Computed values

Calculations on Hg2Mg3S4Se in R3m with r²SCAN yield a V/N of 25 A^3/atom.

Calculations on SbGaS2Se in Cm, no. 8 with GGA-PBEsol (remark: without LO-TO splitting) yield a highest phonon wavenumber at q = 0 (without LO–TO splitting) of 349 cm^-1.

With GGA-PBEsol, we obtain for PbZnSnS3 in P3m1, no. 156 a theoretical density of 6.217 g/cm³, an average distance from each atom to its closest neighbor of 2.689 Å, an a of 3.907 Å, a cell parameter along the c axis of 9.851 Å and a ⟨d⟩ from the Zn site to its 6 NNs of 2.619 Å.

Calculations on TaIr in Cmcm, no. 63 with GGA-PBEsol (remark: without LO-TO splitting) yield a highest phonon wavenumber at q = 0 (without LO–TO splitting) of 198 cm^-1.

Calculations on CaPbTeO6 in P312, no. 149 with GGA-PBEsol yield a calculated minimum vertical band gap of 1.960 eV.

With r²SCAN, we obtain for Mn3N in P6_322, no. 182 ((10-10) in-plane biaxial strain of -0.8%) a V/N of 11 A^3/atom.

With LDA, we obtain for Zr4Ni5Au3Sn4 in P-43m, no. 215 (remark: doubtful) a density of states within about 0.4 eV of the Fermi energy of 0.401 states/eV per atom.

With r²SCAN, we obtain for BeHgGe2As4 in Ama2, no. 40 a ΔEf of -0.1 eV atom⁻¹.